1. Mo(110) with one threefold-site O atom per two top-layer Mo atoms (2×1 periodicity), C atom (bonded to 3 F and C; one of 2 alike) of intact adsorbed hexafluoroacetylacetone (enol), adsorbed at an areal density of 0.89/nm²: r²SCAN ΔSCF on r²SCAN+rVV10 geometries (remark: its lab check passed, but had no case like this; at best metastable, as a reacted form is lower) core-level C 1s binding energy (from the Fermi level, calibrated to one measured line) 291.69 eV
2. gaseous bis(ethylcyclopentadienyl)magnesium (Mg(EtCp)2), C atom (bonded to H, 2 C and Mg; C-C 1.42 Å, C-Mg 2.31 Å; one of 4 alike), in the isolated-molecule limit: RPBE ΔSCF on r²SCAN+rVV10 geometries (remark: its lab check passed, but lacked some of these elements) core-level C 1s binding energy (from the vacuum level, calibrated to one measured line) 289.63 eV, core-level C 1s binding-energy shift (relative to C bonded to 4 H in gaseous CH4) -1.21 eV
3. a-Al₂O₃ functionalized with OH at 7.2 groups/nm², C atom (bonded to 3 H and N; one of 2 alike) of intact adsorbed SiMe3(NMe2), adsorbed at an areal density of 0.90/nm²: PBEsol ΔSCF on r²SCAN+rVV10 geometries (remark: its lab check passed, but had no case like this; one small patch, and a learned potential made the glass; the surface is metastable, as it has a lower form) core-level C 1s binding energy (from the vacuum level of the adsorbate-free surface, calibrated to one measured line) 291.10 eV
4. α-cristobalite SiO₂(101) surface with 4.9 single silanol groups per nm², C atom (in C4H10Al; bonded to 3 H and C; 2.7 Å above the adsorbate-free surface's top heavy atom) of the adsorbed product of the step O-H* + AlEt3 → O-AlEt2* + C2H6, adsorbed at an areal density of 0.61/nm²: PBEsol ΔSCF on r²SCAN+rVV10 geometries (remark: its lab check passed, but had no case like this; the product may have lower forms) core-level C 1s binding energy (from the vacuum level of the adsorbate-free surface, calibrated to one measured line) 289.93 eV
5. clean (100) facet of the cubic polymorph of TaN (distorted structure), C atom (bonded to N and 2 C) of intact adsorbed aniline, adsorbed at an areal density of 0.65/nm²: r²SCAN ΔSCF on r²SCAN+rVV10 geometries (remark: its lab check passed, but had no case like this; the thin slab distorts; the surface is metastable, as it has a lower form; the slab is probably too thin, so it may be 0.4 eV off) core-level C 1s binding energy (from the Fermi level, calibrated to one measured line) 285.68 eV
6. Ru(0001)-(2×2) with 0.25 ML of O in hcp sites, C atom (in CO; bonded to O, and to Ru of the surface) of the adsorbed product of the step Ru(dmbd)(CO)3 → Ru(dmbd)(CO)2* + CO* (dmbd = 2,3-dimethylbutadiene), adsorbed at an areal density of 0.99/nm²: r²SCAN ΔSCF on r²SCAN+rVV10 geometries (remark: its lab check passed, but had no case like this; the product may have lower forms) core-level C 1s binding energy (from the Fermi level, calibrated to one measured line) 285.58 eV
7. gaseous tris(methylcyclopentadienyl)scandium (Sc(MeCp)3), C atom (bonded to 3 C and Sc; one of 3 alike), in the isolated-molecule limit: PBEsol ΔSCF on r²SCAN+rVV10 geometries (remark: its lab check passed, but lacked some of these elements) core-level C 1s binding energy (from the vacuum level, calibrated to one measured line) 289.83 eV, core-level C 1s binding-energy shift (relative to C bonded to 4 H in gaseous CH4) -1.01 eV
8. pristine cobalt (0001) substrate, C atom (bonded to 3 H and C) of intact adsorbed EtSH, adsorbed at an areal density of 1.19/nm²: PBEsol ΔSCF on r²SCAN+rVV10 geometries (remark: its lab check passed, but had no case like this; at best metastable, as a reacted form is lower; the hole is probably overscreened in this small cell) core-level C 1s binding energy (from the Fermi level, calibrated to one measured line) 285.22 eV